CaAuZn2Sn (space group I4mm) by r²SCAN → nearest neighbours (Au–Zn) 2.61 Å, nearest neighbours (Au–Sn) 2.69 Å, nearest neighbours (Ca–Au) 3.28 Å
Pd9Ga2Bi (space group P4/mmm) by r²SCAN → nearest neighbours (Pd–Ga) 2.71 Å, nearest neighbours (Pd–Pd) 2.73 Å, nearest neighbours (Pd–Bi) 2.82 Å
Zn3ScGaO6 (space group R3m) by r²SCAN → nearest neighbours (Ga–O) 1.88 Å, nearest neighbours (Zn–O) 1.95 Å, nearest neighbours (Sc–O) 2.14 Å
FeRu6Ga5 (space group Cmmm) by r²SCAN → nearest neighbours (Ru–Ga) 2.57 Å, nearest neighbours (Fe–Ru) 2.58 Å
Sr5Pd2Ga (space group I4/mcm) by r²SCAN → nearest neighbours (Pd–Pd) 2.78 Å, nearest neighbours (Sr–Pd) 3.23 Å, nearest neighbours (Sr–Ga) 3.50 Å
Na2CrF4 (space group P21/c) by r2SCAN+U → nearest neighbours (Cr–F) 1.98 Å, nearest neighbours (Na–F) 2.27 Å
C12H30IKN6O6 (space group R-3) by r2SCAN+rVV10 → nearest neighbours (O–H) 1.01 Å, nearest neighbours (N–H) 1.02 Å, nearest neighbours (C–H) 1.10 Å, nearest neighbours (K–O) 2.64 Å, nearest neighbours (H–I) 3.07 Å
Na6CaCl8 (space group Fm-3m) by r²SCAN → nearest neighbours (Ca–Cl) 2.72 Å, nearest neighbours (Na–Cl) 2.82 Å
CuAl (space group P-6m2) by r²SCAN → nearest neighbours (Cu–Al) 2.57 Å
Ti5Ni4Ir (space group P4/mmm) by r²SCAN → nearest neighbours (Ti–Ni) 2.50 Å, nearest neighbours (Ti–Ir) 2.68 Å
NiHfAsO6 (space group P42nm) by r2SCAN+U → nearest neighbours (As–O) 1.80 Å, nearest neighbours (Ni–O) 1.93 Å, nearest neighbours (Hf–O) 2.02 Å
LiBiGe3Te5 (space group R3m) by r2SCAN+rVV10 → nearest neighbours (Ge–Te) 2.85 Å, nearest neighbours (Li–Te) 2.91 Å, nearest neighbours (Bi–Te) 3.09 Å